Computed values

With r2SCAN+rVV10, we obtain for RbInSnCl4 (I4mm) a volume of 34.4 Å³/atom.
Calculations on In₃Gd₅O (I4/mcm) with r²SCAN yield a Fermi-level DOS projected onto Gd 5d orbitals (per eV per Gd atom) of 0.68, a Fermi-level DOS projected onto Gd 4f orbitals (per eV per Gd atom) of 0.024, a Fermi-level DOS projected onto In 5s orbitals (per eV per In atom) of 0.018, a Fermi-level DOS projected onto In 5p orbitals (per eV per In atom) of 0.52 and a Fermi-level DOS projected onto O 2p orbitals (per eV per O atom) of 0.020.
Calculations on C₁₃H₈ClCuN₅O (P2₁/m) with r2SCAN+rVV10 shifted to the HSE06 gap yield an index of refraction at 30° to the a-axis for a wavelength of 589 nm of 1.56, a RI at 589 nm (along b) of 2.00 and a n at 589 nm along the indicatrix axis 25° from the crystallographic c axis of 2.10.
With r2SCAN+rVV10, we obtain for H₃O₅Tc (P1) a VB1–VB2 splitting of 0.04 eV.
With r²SCAN, we obtain for Cs4U2V2O13 (Pmmn) an enthalpy of formation of -2.85 eV/atom.
With HSE06, we obtain for Rb2PbHg2Se4 (C2/m) a calculated energy band gap of 1.50 eV.
With r²SCAN, we obtain for NiEuGe₂ (Cmcm) a Fermi-level DOS projected onto Eu 5d orbitals (per eV per Eu atom) of 0.39, a Fermi-level DOS projected onto Eu 4f orbitals (per eV per Eu atom) of 0.93, a Fermi-level DOS projected onto Ni 3d orbitals (per eV per Ni atom) of 0.47, a Fermi-level DOS projected onto Ge 4s orbitals (per eV per Ge atom) of 0.053 and a Fermi-level DOS projected onto Ge 4p orbitals (per eV per Ge atom) of 0.27.
With r²SCAN, we obtain for Pa₃Fr₄Si₄O₁₇ (C2/m) a volume of 18.4 Å³/atom.
Calculations on TiPdSb (P-62m) with r²SCAN yield a volume of 18.5 Å³/atom.
Calculations on NbCsS₆ (Cc) with HSE06 yield a calculated energy band gap of 2.67 eV.
With r²SCAN, we obtain for In₅ZnRh₆ (Cmmm) a reflectance at 450 nm of 45 %, a reflectance at 550 nm of 51 %, a reflectance at 633 nm of 53 % and a reflectance at 650 nm of 53 %.
Calculations on CaCoH3 (Pm-3m) with r2SCAN shifted to the HSE06 gap yield an E_onset (direct absorption, α = 10/μm) of 4.35 eV, a coefficient of direct absorption for 589 nm light of 0.00 per μm and an ideal solar cell efficiency η (thickness L = 0.5 μm, direct absorption) of 0.4 %.